Calculated properties

the coincidence interface of Si-terminated CoSi2(111) with Si-terminated 3C-SiC(111), matched at 9:13 surface cells, rotated by 13.9°, SiC strained by 1.5% and 1.5% by r2SCAN (remark: an idealized interface) -> shortest Co–C interatomic distance across the interface 3.48 Å, shortest Co–Si interatomic distance across the interface 2.53 Å, shortest Si–C interatomic distance across the interface 2.94 Å, shortest Si-Si distance across the interface 2.36 Å